When a (110) thin film of MgYPt2 (~7 Å thick, outermost Mg replaced by Cd) is calculated with HSE06 hybrid DFT, the computed band gap is 0.00 eV.